Simulation summary

* LiMgBO3 (P-6): r2SCAN+U shear modulus of elasticity 31.7 GPa, Young modulus 86.6 GPa